reaction Ti(N(CH3)2)2* → Ti(N(CH3)2)* + N(CH3)2* on Si-terminated C49-TiSi2(021) (axes a < c < b) by RPBE//rev-vdW-DF2 -> activation barrier relative to the adsorbed reactant 0.04 eV
the reaction MoO2Cl2* → MoO2Cl* + Cl* on Si-terminated tetragonal MoSi2(112) precovered with 4.8 Cl per nm², 1.24 nm² cell by r2SCAN+rVV10//rev-vdW-DF2 (remark: the same calculation in rev-vdW-DF2 missed its lab check on clean surfaces' barriers; the surface itself rearranges; the layer rearranges into a higher form than its reference, and a lower one may exist) -> activation barrier relative to the adsorbed reactant 0.00 eV, ETS − E(gas-phase reactant) -1.81 eV, difference in gas-referenced transition-state energy between the covered and clean surfaces (covered − clean) 1.46 eV
loss of one H atom from adsorbed CH3C(CH)(CH3)NH2 to the Ru(0001) surface, leaving CH3C(C)(CH3)NH2* and H* by r2SCAN+rVV10//rev-vdW-DF2 (remark: the same calculation in rev-vdW-DF2 missed its lab check) -> activation barrier relative to the adsorbed reactant 0.22 eV
Ta(NH)I(ads) → TaI(ads) + NH(ads) on ε-TaN(10-11) (N termination) by rev-vdW-DF2 (remark: this method missed its lab check; the saddle has no imaginary mode on a rigid slab) -> activation barrier relative to the adsorbed reactant 0.80 eV
reaction MoCp(NH)* → MoCpN* + H* on Mo/N-terminated β-Mo2N(001) by r2SCAN+rVV10//rev-vdW-DF2 (remark: the same calculation in rev-vdW-DF2 missed its lab check) -> activation barrier relative to the adsorbed reactant 1.28 eV
the reaction CHC(C)NH2* → CC(C)NH2* + H* on Co(0001) by optB88-vdW//rev-vdW-DF2 (remark: the same calculation in rev-vdW-DF2 missed its lab check) -> activation barrier relative to the adsorbed reactant 0.70 eV
the reaction CH3CHCH2* → CH2CHCH2* + H* on Si-terminated IrSi(011) (axes b < a < c) by optB88-vdW//rev-vdW-DF2 (remark: the same calculation in rev-vdW-DF2 missed its lab check) -> activation barrier relative to the adsorbed reactant 0.65 eV, ETS − E(gas-phase reactant) -0.45 eV
loss of one H atom from adsorbed CHCOH to the Rh(211) surface, leaving CCOH* and H* by optB88-vdW//rev-vdW-DF2 (remark: the same calculation in rev-vdW-DF2 missed its lab check) -> activation barrier relative to the adsorbed reactant 0.43 eV, ETS − E(gas-phase reactant) -3.23 eV
AlH2Cl* → AlHCl* + H* on Al/Ir-terminated IrAl(110) by RPBE//rev-vdW-DF2 (remark: a bond is so stretched that an adsorbate may be little more than its pieces) -> activation barrier relative to the adsorbed reactant 0.10 eV
the reaction Ir(hfac)(CO)2* → Ir(CO)2* + hfac* on Ir(211), hfac: hexafluoroacetylacetonate by optB88-vdW//rev-vdW-DF2 (remark: the same calculation in rev-vdW-DF2 missed its lab check) -> activation barrier relative to the adsorbed reactant 0.26 eV, ETS − E(gas-phase reactant) -3.86 eV
*SiI3OCH3 → *CH3O + *SiI3 on the Si-terminated (10-12) facet of NbSi2 by rev-vdW-DF2 (remark: this method missed its lab check; the path may rise further; a lower path, on which other bonds change too, may exist; only an estimate, as no saddle converged; further bonds break past the saddle) -> activation barrier relative to the adsorbed reactant 0.26 eV, ETS − E(gas-phase reactant) -0.56 eV
H atom transfer from adsorbed CH3CCH to the Si-terminated CoSi2(111) surface, leaving CH3CC* by optB88-vdW//rev-vdW-DF2 (remark: the same calculation in rev-vdW-DF2 missed its lab check; a much lower path may exist) -> activation barrier relative to the adsorbed reactant 1.74 eV, ETS − E(gas-phase reactant) -0.54 eV
the reaction SiBr2(CH3)2* → SiBr(CH3)2* + Br* on Mo(110) by r2SCAN+rVV10//rev-vdW-DF2 (remark: the same calculation in rev-vdW-DF2 missed its lab check; the barrier may be too low, as DFT didn't follow the whole path) -> activation barrier relative to the adsorbed reactant 0.20 eV, ETS − E(gas-phase reactant) -0.87 eV
reaction Ni(acac)* → Ni* + acac* on Ni(111), acac: acetylacetonate by rev-vdW-DF2 (remark: this method missed its lab check) -> activation barrier relative to the adsorbed reactant 0.71 eV
AlH(CH3)* fragmentation step giving AlH* + CH3* on a RhAl(110) slab with an Al/Rh mixed termination by optB88-vdW//rev-vdW-DF2 (remark: the same calculation in rev-vdW-DF2 missed its lab check; a bond is so stretched that an adsorbate may be little more than its pieces; the barrier may be far too high, as the path may not begin at the reactant's lowest pose) -> activation barrier relative to the adsorbed reactant 1.28 eV
loss of one F atom from adsorbed BHF to the W(110) surface, leaving BH* and F* by rev-vdW-DF2 (remark: this method missed its lab check) -> activation barrier relative to the adsorbed reactant 1.07 eV
the reaction CHNH2* → NH2* + CH* on Ni/Si-terminated NiSi(010) (axes b < a < c) by r2SCAN+rVV10//rev-vdW-DF2 (remark: the same calculation in rev-vdW-DF2 missed its lab check) -> activation barrier relative to the adsorbed reactant 0.99 eV
reaction (Cp)* → CHCHCHCHCH* on N/Ti-terminated TiN(100) by rev-vdW-DF2 (remark: this method missed its lab check) -> activation barrier relative to the adsorbed reactant 2.43 eV
CHNH2* dissociation into NH2* and CH* on Cu(111) by r2SCAN+rVV10//rev-vdW-DF2 (remark: the same calculation in rev-vdW-DF2 missed its lab check) -> activation barrier relative to the adsorbed reactant 1.21 eV
reaction MoH(Cp)* → Mo(Cp)* + H* on Si-terminated Mo3Si(110) by optB88-vdW//rev-vdW-DF2 (remark: the same calculation in rev-vdW-DF2 missed its lab check) -> activation barrier relative to the adsorbed reactant 0.36 eV
reaction SiCH3(a) → CH3(a) + Si(a) on NiSi2(111) (Si termination) by rev-vdW-DF2 (remark: this method missed its lab check) -> activation barrier relative to the adsorbed reactant 0.99 eV
elementary step CHNH2* → CNH2* + H* on the Si-terminated (210) surface of TiSi (cell with b < c < a) by optB88-vdW//rev-vdW-DF2 (remark: the same calculation in rev-vdW-DF2 missed its lab check) -> activation barrier relative to the adsorbed reactant 0.99 eV
the reaction CoH(PF3)4* → CoH(PF3)3* + PF3* on Co/Si-terminated CoSi(100) by RPBE//rev-vdW-DF2 (remark: only an estimate, as no saddle converged; the reactant is unbound in this method, so this means little) -> activation barrier relative to the adsorbed reactant 1.00 eV
loss of one H atom from adsorbed CH2C to the Pt(111) surface, leaving CHC* and H* by rev-vdW-DF2 (remark: this method missed its lab check) -> activation barrier relative to the adsorbed reactant 1.50 eV